{"formula": "MoAgPt", "sg": "I4mm, no. 107", "case": "on the lattice of MoRhPt", "xc": "OFR2", "density of states within about 0.2 eV of the Fermi level [states/eV per atom]": 0.510, "mean Fermi velocity [10⁵ m/s]": 5.639}
{"formula": "Y₂GaSi₂", "sg": "C2/m, no. 12", "xc": "r2SCAN+D3(BJ)", "volume [Å³ per atom]": 20.1}